| compound | system | functional | remark | result |
|---|---|---|---|---|
| (101) surface of α-cristobalite SiO2 bearing 2.4 trimethylsiloxy and 2.4 OH groups per square nanometer | surface C atom (bonded to 3 H, and to C of the adsorbate; 1.8 Å below the adsorbate-free surface's top heavy atom) beside reacted acetone (turned into C4H9O (with CH3 from the slab, on Si)), adsorbed at a surface density of 0.61 × 10¹⁴ per cm² | PBEsol ΔSCF on r²SCAN+rVV10 geometries | its lab check passed, but had no case like this; one of several forms of this termination; other products may be lower | C 1s XPS peak position on a binding-energy scale zeroed at the adsorbate-free surface's vacuum level and calibrated with one measured line 288.91 eV |
| clean Ru(0001) surface | C atom (in C2H6ClSi; bonded to 3 H and Si) of reacted SiMe2Cl2 (split into C2H6ClSi (on Ru) and Cl (on Ru)), adsorbed at a surface density of 0.99 × 10¹⁴ per cm² | r²SCAN ΔSCF on r²SCAN+rVV10 geometries | its lab check passed, but had no case like this; other products may be lower | C 1s binding energy (referenced to the Fermi level, calibrated to one measured line) 283.77 eV |
| hydroxylated m-HfO2(-111) slab with 2.3 singly coordinated and 2.3 bridge-bonded OH groups per nm² of surface | C atom (in C2F3O2; bonded to 2 O and C) of the adsorbed product of the step OH* + CF3COOH → O2CCF3* + H2O, adsorbed at a surface density of 0.76 × 10¹⁴ per cm² | PBEsol ΔSCF on r²SCAN+rVV10 geometries | its lab check passed, but had no case like this; the product may have lower forms; less sure, as electrons probably drifted into a level that the hole pulls down | C 1s XPS peak position on a binding-energy scale zeroed at the adsorbate-free surface's vacuum level and calibrated with one measured line 293.99 eV |
| hydroxylated α-Al2O3 (0001) facet with bridge-bonded OH at a surface concentration of 15.3/nm² | C atom (in CH3O3S, which has no bond to the surface; bonded to 3 H and S) of reacted MeSO3H (split into CH3O3S (with no bond to the surface) and H (on O)), adsorbed at a surface density of 0.73 × 10¹⁴ per cm² | PBEsol ΔSCF on r²SCAN+rVV10 geometries | its lab check passed, but had no case like this; other products may be lower | C 1s XPS peak position on a binding-energy scale zeroed at the adsorbate-free surface's vacuum level and calibrated with one measured line 290.04 eV |